Simulation summary

HSE06-D3(BJ)//r2SCAN+rVV10 predicts that the etch step (*Si)(*SiH)2SiCl + HF(g) → (*Si)(*SiH)SiClF + *SiH2 (HF breaking the Si-Si chain bond) on Si(110), with one H on each top Si atom (1.25 nm² cell) (remark: not checked against measurements) has an energy of adsorption before reaction (negative = favourable) of -0.21 eV and an energy change on forming the product from the separated reactants of 0.35 eV.